amorphous 1:2:1 indium-gallium-zinc oxide, In atom (bonded to 6 O; 3.77 Å from the defect) at interstitial H (charge -1; as H on metal; nearest metals Zn at 1.6 Å, Ga at 1.8 Å, In at 3.1 Å, Ga at 3.2 Å and Ga at 3.2 Å) / HSE06 on r2SCAN geometries (remark: such values missed their lab check, which had only other elements; a learned potential made the glass; usually not the lowest form at this charge) / ¹¹⁵In NMR quadrupolar coupling parameter C_Q: 102 MHz
reduced-density amorphous InGaZnO4 (ρ = 5.24 g cm⁻³), In atom (bonded to 5 O; 3.26 Å from the defect) at interstitial H (charge -1; as a hydroxyl; nearest metals Ga at 2.5 Å, In at 2.6 Å, In at 2.9 Å, Ga at 2.9 Å and In at 3.0 Å) / LAK on r2SCAN geometries (remark: such values missed their lab check, which had only other elements; a learned potential made the glass; metals trap two of the electrons, and in HSE06 such forms are almost never as stable as charge +1; includes a lasting rearrangement of the glass) / ¹¹⁵In NMR quadrupolar coupling parameter C_Q: 140 MHz